Simulation summary

crystal & space group & case & method & remark & result \\
\hline
C & Fd-3m & [111] tensile deformation with full transverse and shear relaxation & r²SCAN & - & lateral strain in the [1-10] direction at 13.8% elongation -0.5 %; lateral strain in the [1-10] direction at 15% elongation -0.7 % \\
Pd & Fm-3m & in tension along [110], other stresses relaxed & r²SCAN & a lower, probably false magnetic state was set aside; run without spin, though a magnetic state lies lower at the highest stress & lateral strain in the [001] direction at 1% elongation -0.8 %; lateral strain in the [001] direction at 2.5% elongation -2.1 %; lateral strain in the [001] direction at 3.8% elongation -3.4 %; lateral strain in the [001] direction at 4.4% elongation -4.2 %; lateral strain in the [001] direction at 5% elongation -4.9 %; lateral strain in the [001] direction at 7.5% elongation -7.4 % \\
Si & Fd-3m & compression ∥ [110], all other σij = 0 & r²SCAN & - & [001] lateral strain at a longitudinal compressive strain of 0.8% 0.3 %; [001] lateral strain at a longitudinal compressive strain of 2% 0.7 %; [001] lateral strain at a longitudinal compressive strain of 4% 1.3 %; [001] lateral strain at a longitudinal compressive strain of 6% 1.9 %; [001] lateral strain at a longitudinal compressive strain of 8% 2.6 %; [001] lateral strain at a longitudinal compressive strain of 10% 3.1 % \\
AlN & P6_3mc & ordered alloy with B on 1 of 6 Al sites, B4 parent lattice, cell formula Al5BN6, cell symmetry P31m, total charge 0, tensile axis [0001], uniaxial stress conditions & r²SCAN & - & lateral strain in the [2-1-10] direction at 8.8% elongation -1.2 % \\
Au & Fm-3m & [100] tensile deformation with full transverse and shear relaxation & r²SCAN & past the first instability in r2SCAN & lateral strain ε_lat normal to the plane containing the load axis and [010] at 10% longitudinal tensile strain -3.8 %; lateral strain ε_lat normal to the plane containing the load axis and [010] at 12.5% longitudinal tensile strain -4.4 %; lateral strain ε_lat normal to the plane containing the load axis and [010] at 15% longitudinal tensile strain -5.0 %; lateral strain ε_lat normal to the plane containing the load axis and [010] at 17.5% longitudinal tensile strain -5.5 %; lateral strain ε_lat normal to the plane containing the load axis and [010] at 20% longitudinal tensile strain -5.9 %; lateral strain ε_lat normal to the plane containing the load axis and [010] at 22.5% longitudinal tensile strain -6.3 % \\
W & Im-3m & constant hydrostatic P = 4 GPa, tension ∥ [100], other σij relaxed, σ and ε referenced to the state under P alone & r²SCAN & - & lateral strain ε_lat normal to the plane containing the load axis and [010] at 1% longitudinal tensile strain -0.3 %; lateral strain ε_lat normal to the plane containing the load axis and [010] at 2.5% longitudinal tensile strain -0.7 %; lateral strain ε_lat normal to the plane containing the load axis and [010] at 5% longitudinal tensile strain -1.3 %; lateral strain ε_lat normal to the plane containing the load axis and [010] at 7.5% longitudinal tensile strain -2.0 %; lateral strain ε_lat normal to the plane containing the load axis and [010] at 10% longitudinal tensile strain -2.8 %; lateral strain ε_lat normal to the plane containing the load axis and [010] at 12.5% longitudinal tensile strain -3.6 % \\
CoSi2 & Fm-3m & fluorite structure, uniaxial tension along [100], all other stress components relaxed & r²SCAN & run without spin, though a magnetic state lies lower at the highest stress; past the first instability in r2SCAN & lateral strain in the [010] direction at 45% elongation -9.2 %; lateral strain in the [010] direction at 47.5% elongation -9.4 %; lateral strain in the [010] direction at 50% elongation -9.6 %; lateral strain in the [010] direction at 52.5% elongation -9.7 %; lateral strain in the [010] direction at 55% elongation -9.9 %; lateral strain in the [010] direction at 57.5% elongation -10.0 % \\
GaN & P6_3mc & hexagonal wurtzite, compressive loading parallel to [2-1-10], cell otherwise free to deform & r²SCAN & past the first instability in r2SCAN & lateral strain ε_lat normal to the plane containing the load axis and [0001] at 26.8% longitudinal compressive strain 8.1 %; lateral strain ε_lat normal to the plane containing the load axis and [0001] at 27.4% longitudinal compressive strain 8.5 % \\
Si3N4 & P6_3/m & β-Si3N4 type, under purely uniaxial compressive stress along [0001] & r²SCAN & past the first instability in r2SCAN & lateral strain ε_lat normal to the plane containing the load axis and [2-1-10] at 24% longitudinal compressive strain 4.0 %; lateral strain ε_lat normal to the plane containing the load axis and [2-1-10] at 25% longitudinal compressive strain 4.6 %; lateral strain ε_lat normal to the plane containing the load axis and [2-1-10] at 25.5% longitudinal compressive strain 4.8 % \\
NbLiO3 & R3c & LiNbO3-type, uniaxial tension along [10-1-1], other stress components relaxed & r²SCAN & - & lateral strain ε_lat normal to the plane containing the load axis and [-12-10] at 1% longitudinal tensile strain -0.3 %; lateral strain ε_lat normal to the plane containing the load axis and [-12-10] at 2.5% longitudinal tensile strain -0.6 %; lateral strain ε_lat normal to the plane containing the load axis and [-12-10] at 5% longitudinal tensile strain -1.2 %; lateral strain ε_lat normal to the plane containing the load axis and [-12-10] at 7.5% longitudinal tensile strain -1.6 %; lateral strain ε_lat normal to the plane containing the load axis and [-12-10] at 8.8% longitudinal tensile strain -1.8 %; lateral strain ε_lat normal to the plane containing the load axis and [-12-10] at 10% longitudinal tensile strain -2.0 % \\
NbN & Fm-3m & [110] tensile deformation with full transverse and shear relaxation & r²SCAN & in r2SCAN the structure is unstable, or nearly so, even before it's strained & lateral strain ε_lat normal to the plane containing the load axis and [001] at 7.2% longitudinal tensile strain -4.5 %; lateral strain ε_lat normal to the plane containing the load axis and [001] at 7.5% longitudinal tensile strain -4.8 % \\
TiSrO3 & Pm-3m & cubic perovskite structure, in tension along [110], other stresses relaxed & r²SCAN & in r2SCAN the structure is unstable, or nearly so, even before it's strained; run without spin, though a magnetic state lies lower at the highest stress & lateral strain ε_lat normal to the plane containing the load axis and [001] at 30% longitudinal tensile strain -1.5 %; lateral strain ε_lat normal to the plane containing the load axis and [001] at 32.5% longitudinal tensile strain -1.4 %; lateral strain ε_lat normal to the plane containing the load axis and [001] at 35% longitudinal tensile strain -1.2 %; lateral strain ε_lat normal to the plane containing the load axis and [001] at 37.5% longitudinal tensile strain -1.1 %; lateral strain ε_lat normal to the plane containing the load axis and [001] at 40% longitudinal tensile strain -1.1 %; lateral strain ε_lat normal to the plane containing the load axis and [001] at 42.5% longitudinal tensile strain -1.1 % \\